First-principles data

OH-terminated α-cristobalite SiO2(101) bearing 4.9 single Si–OH groups per square nanometer, N atom (in C6H20HfLaN3O2; bonded to 2 C, Hf and La) of the adsorbed product of the step La-O-H* + Hf(NMe2)4 → La-O-Hf(NMe2)3* + HNMe2 (earlier: LaCp3 binds at O-H and loses Cp as CpH, then H2O replaces the grafted group's Cp with OH, releasing CpH (twice)), at a coverage of 0.61/nm² / PBEsol ΔSCF on r2SCAN+rVV10 geometries (remark: not checked against measurements; the product may have lower forms) / N 1s core-electron binding energy shift (ΔCEBE) relative to N coordinated by 2 C and one Hf in the free TDMAH molecule 0.82 eV
beta-silicon nitride (P6_3/m, no. 176), V_N-Si_N, charge 0, on the N site with 3 Si at 1.73 Å and the N site with 3 Si at 1.73 to 1.74 Å, atom: N with 3 Si at 1.72 to 1.73 Å, 4.9 Å from the defect / r2SCAN ΔSCF (remark: such values missed their lab check) / N 1s core-level shift relative to the same site in the perfect crystal -0.14 eV / N 1s XPS chemical shift vs. the mean of all nitrogen sites in the defect-free crystal -0.04 eV / initial-state contribution to the N 1s core-level shift relative to the same site in the perfect crystal -0.17 eV / final-state term of the N 1s CLS (referenced to the equivalent site in the defect-free bulk) 0.03 eV
IGZO (InGaZnO4) (P2/m, no. 10), V_O-N_O, Ga and Zn ordered in rows, charge +1, on the O site with 2 Ga at 1.88 to 2.15 Å and 2 Zn at 1.97 Å, atom: N with 2 Ga at 1.85 to 1.90 Å and 2 Zn at 2.00 to 2.01 Å, part of the defect / PBEsol ΔSCF on r2SCAN geometries (remark: such values missed their lab check) / N 1s XPS chemical shift vs. N on the O site (q = -1) 1.26 eV
amorphous HfO2 with 6.7 OH per nm², N atom (bonded to N, and to Hf of the surface) of intact adsorbed N2O, coverage 0.84 per nm² / HSE06 ΔSCF on r2SCAN+rVV10 geometries (remark: not checked against measurements; one small patch, and a learned potential made the glass; less sure, as electrons probably drifted into a level that the hole pulls down) / ΔBE(N 1s) vs. N bonded to N in N2O(g) -1.68 eV
w-aluminum nitride, Hf_Al, charge +1, atom: N with 3 Al at 1.89 to 1.91 Å and 1 Hf at 2.02 Å, 2.0 Å from the defect / r2SCAN ΔSCF (remark: such values missed their lab check) / N 1s core-level shift (CLS) referenced to the ideal bulk crystal 0.62 eV / initial-state component of the nitrogen 1s XPS chemical shift, referenced to the defect-free host 0.80 eV / ΔEB(N 1s) due to final-state effects (vs. the pristine host) -0.18 eV